Computed values

crystal	system	method	remark	result
hydroxylated wurtzite ZnO(0001), with 5.6 bridging OH per nm²	ordered monolayer of the aminosilane C10H17NSi (O-H* + R-SiMe2(NMe2) → O-SiMe2R* + HNMe2, R = phenyl)	rev-vdW-DF2	not checked against measurements; the polar slab has an unscreened field; a small difference, which magnifies errors; at one density or more, includes a rearrangement of the surface	incremental reaction energy per added molecule (2.22 → 2.77 nm⁻², negative if exothermic) -0.5 eV
(111) face of bare aluminum	ordered monolayer of the carboxylic acid C3H6O2 (R-COOH → RCOO* + ½ H2, R = ethyl)	r2SCAN+rVV10 on rev-vdW-DF2 geometries	not checked against measurements; a thicker slab binds a little more weakly; a small difference, which magnifies errors	incremental reaction energy per added molecule (3.63 → 4.15 nm⁻², negative if exothermic) -2.1 eV; incremental reaction energy per added molecule (4.15 → 4.84 nm⁻², negative if exothermic) -2.3 eV